DFT results

| crystal | space group | method | net magnetic moment [μB per atom] |
|---|---|---|---|
| RbGaSe2 | C2/c, No. 15 | r2SCAN | 0.0 |